DFT results

* bare Rh(111) slab, surface Rh atom (bonded to H and 9 Rh, and to Cl of the adsorbate; 0.1 Å above the adsorbate-free surface's top heavy atom) beside the adsorbed product of the step SiH2Cl* → SiH2* + Cl* (earlier: SiH2Cl2 dissociates at its bond to Cl), surface concentration Γ = 1.01 nm⁻²: PBEsol ΔSCF on r2SCAN+rVV10 geometries (remark: its lab check passed, but had no case like this; the product may have lower forms) Rh 3d5/2 core-level binding energy (CLBE, Fermi-level reference, aligned to one measured peak) 306.87 eV, Rh 3d5/2 chemical shift referenced to the substrate's own Rh 3d5/2 line -0.35 eV